When the etch step (*O)2(*SiH)SiH + HCl(g) → (*O)2SiHCl + *SiH2 (HCl breaking the Si-Si dimer bond; O inserted in two of its back bonds) on Si(100)-(2×1), with one H on each dimer atom (1.18 nm² cell) is calculated with HSE06-D3(BJ)//r2SCAN+rVV10 (remark: r2SCAN+rVV10 missed its lab check on barriers), the reaction barrier with respect to the adsorbed reactant is 1.30 eV, the saddle-point energy relative to the separated reactants is 1.14 eV, the reverse activation barrier, E_a,rev is 2.58 eV and the overall energy barrier (largest energy rise from any state to any later state) is 1.30 eV.
We ran ωB97M-V//r2SCAN+rVV10 on the reaction O-SiHMe(OEt)* + H2O → O-SiHMe(OH)* + EtOH (co-reactant's ligand exchange; following O-H* + SiHMe(OEt)2 → O-SiHMe(OEt)* + EtOH; the grafted Si is bonded to one O of the surface) on amorphous SiO₂ with 4.1 OH groups per square nanometer (1.45 nm² simulation cell) (remark: r2SCAN+rVV10 missed its lab check on barriers; one patch of a glass that a learned potential made) and found that its activation energy with respect to the adsorbed reactant is 1.06 eV, its ΔE_TS with reactants at infinite separation as reference is 0.62 eV and its energy barrier of the reverse surface reaction, from adsorbed products is 0.77 eV.